DFT results

LDA gives CoPdZn10 (C2/m) a density of states N(E) averaged over approximately E$_F$ ± 0.4 eV of 0.323 states/eV per atom. r²SCAN+D3(BJ) predicts that CsYLuF7 (Amm2) has a formation energy per atom of -4.20 eV per atom.